Calculated properties

formula  symmetry  system  theory  remark  result  observed
TaMo3N4  P2/m  uniaxially strained by +1.5% along [001]  DFT-r2SCAN  -  average DOS within approximately ±0.2 eV of the Fermi level 0.479 states/eV per atom; ΔE vs. the undeformed cell 4.861 meV/atom; uniaxial stress (+ tensile, − compressive) 10.13 GPa  -
Hf2Cd  I4/mmm  -  DFT-PBE  -  average DOS within approximately ±0.2 eV of the Fermi level 0.692 states/eV per atom; mean Fermi speed 3.407 10⁵ m/s  -
ordered Ga1.5Al0.5AsBi  Pm  -1% equibiaxial strain in (001)  DFT-PBEsol  -  average DOS within approximately ±0.2 eV of the Fermi level 0.092 states/eV per atom  -
SrMnSi2  I4/mmm  at 8 GPa  SCAN  doubtful  average DOS within approximately ±0.2 eV of the Fermi level 0.592 states/eV per atom  -
Li6CO  P-6m2  -  DFT-PBE  -  average DOS within approximately ±0.2 eV of the Fermi level 0.112 states/eV per atom  -
AuAg2CuIn  R3m  -  DFT-PBEsol  -  average DOS within approximately ±0.2 eV of the Fermi level 0.291 states/eV per atom  -
SnCuO2  P4mm  -  r2SCAN+rVV10  doubtful  average DOS within approximately ±0.2 eV of the Fermi level 0.317 states/eV per atom  -
Hf2Si3N5  I4/mmm  -  DFT-PBE  -  average DOS within approximately ±0.2 eV of the Fermi level 0.218 states/eV per atom  -
zinc blende indium monobismuthide  -  +2% equibiaxial strain in (110)  LAK  doubtful  average DOS within approximately ±0.2 eV of the Fermi level 0.047 states/eV per atom  -
CrFePtNi  P4mm  -  LAK  -  average DOS within approximately ±0.2 eV of the Fermi level 0.707 states/eV per atom; mean Fermi speed 3.466 10⁵ m/s; electron spin polarization in an energy window around EF 2.37 %; highest spin moment of any atom 3.201 μ_B  -
MgLuIn3Tl3  P-4m2  +0.5% equibiaxial strain in (001)  DFT-r2SCAN  -  average DOS within approximately ±0.2 eV of the Fermi level 0.490 states/eV per atom  -
TaNbCN  P3m1  uniaxially strained by +1.2% along [0001]  DFT-PBEsol  -  average DOS within approximately ±0.2 eV of the Fermi level 0.517 states/eV per atom; mean Fermi speed 3.788 10⁵ m/s; ΔE vs. the undeformed cell 3.803 meV/atom; uniaxial stress (+ tensile, − compressive) 9.266 GPa  -
TiCu  Amm2  uniaxially strained by -1% along [100]  DFT-PBE  -  average DOS within approximately ±0.2 eV of the Fermi level 1.053 states/eV per atom; ΔE vs. the undeformed cell 0.597 meV/atom; uniaxial stress (+ tensile, − compressive) -1.121 GPa  -
AlTaP2Cl2  P2/m  -  DFT-PBE  doubtful  average DOS within approximately ±0.2 eV of the Fermi level 0.498 states/eV per atom  -
NaGaSSe  R3m  -  optB88-vdW  -  average DOS within approximately ±0.2 eV of the Fermi level 1.176 states/eV per atom; mean Fermi speed 2.237 10⁵ m/s  -
BiVS4  P-6m2  -  DFT-r2SCAN  -  average DOS within approximately ±0.2 eV of the Fermi level 0.511 states/eV per atom; electron spin polarization in an energy window around EF 18.47 %; highest spin moment of any atom 1.179 μ_B  -
CSi5  Imm2  -  WC  -  average DOS within approximately ±0.2 eV of the Fermi level 0.074 states/eV per atom  -
YVCoAu  Amm2  at 2.5 GPa  DFT-PBE  -  average DOS within approximately ±0.2 eV of the Fermi level 0.705 states/eV per atom; mean Fermi speed 2.294 10⁵ m/s  -
CuCo2BiO4  C2/m  at 20 GPa  PBE+U  doubtful  average DOS within approximately ±0.2 eV of the Fermi level 0.220 states/eV per atom  -
TiGe  P63/mmc  -  DFT-r2SCAN  -  average DOS within approximately ±0.2 eV of the Fermi level 0.260 states/eV per atom; mean Fermi speed 3.091 10⁵ m/s  -
ScB3P4  R3m  at 3 GPa  GFN1-xTB (tight binding)  -  average DOS within approximately ±0.2 eV of the Fermi level 1.171 states/eV per atom  -
body-centered cubic wolfram  -  -1.5% equibiaxial strain in (001)  DFT-PBE  -  average DOS within approximately ±0.2 eV of the Fermi level 0.455 states/eV per atom; mean Fermi speed 8.168 10⁵ m/s; ΔE vs. the undeformed cell 12.56 meV/atom; avg. in-plane stress (+ = tension) -8.715 GPa  -
LiZn  R-3m  -  DFT-PBE  -  average DOS within approximately ±0.2 eV of the Fermi level 0.331 states/eV per atom; mean Fermi speed 9.758 10⁵ m/s  -
PtAuSi2  P21/m  -  DFT-PBEsol  -  average DOS within approximately ±0.2 eV of the Fermi level 0.308 states/eV per atom  -
MoSiC2  P3m1  +2% equibiaxial strain in (10-10)  DFT-PBEsol  doubtful: the average over energy may be far from the value at the Fermi level itself, and can even change the other way  average DOS within approximately ±0.2 eV of the Fermi level 0.303 states/eV per atom  -
IrPtSi2  P21/m  -3.6% equibiaxial strain in (001)  DFT-r2SCAN  -  average DOS within approximately ±0.2 eV of the Fermi level 0.123 states/eV per atom  -
CsCd4As3  R-3m  -  rVV10  -  average DOS within approximately ±0.2 eV of the Fermi level 0.047 states/eV per atom  -
dimanganese antimonide  P4/nmm  -  revTPSS  not the ground state  average DOS within approximately ±0.2 eV of the Fermi level 0.822 states/eV per atom; electron spin polarization in an energy window around EF -36.80 %; highest spin moment of any atom 3.069 μ_B  ordered moment 2.1 μB (Cu2Sb type, for Mn, Mn1 site, antiparallel to Mn2)
TiWGe2Si2  C2  -  DFT-PBEsol  -  average DOS within approximately ±0.2 eV of the Fermi level 0.408 states/eV per atom  -
ReSSe  R3m  -  optB88-vdW  -  average DOS within approximately ±0.2 eV of the Fermi level 0.718 states/eV per atom; mean Fermi speed 3.385 10⁵ m/s  -
TiMoN2  P3m1  -  PW91  -  average DOS within approximately ±0.2 eV of the Fermi level 0.445 states/eV per atom; mean Fermi speed 2.482 10⁵ m/s  -
WVP2Br2  P-6m2  -  rev-vdW-DF2  doubtful  average DOS within approximately ±0.2 eV of the Fermi level 0.888 states/eV per atom  -